Task: estimate the r²SCAN result for the recoil ejection of Si from the surface of bare α-quartz SiO2(0001), closed by siloxane bridges (momentum imparted along the outward normal to Si lying 0.63 Å below the uppermost atom and held to the surface by 4 Si-O bonds, 1.44 nm² surface cell at 0 K).
Answer: mean length of its Si-O bonds to the surface (before the kick) 1.61 Å, Bader charge of the kicked Si (before the kick) 3.22 e and mean Bader charge of the O bonded to it (before the kick) -1.61 e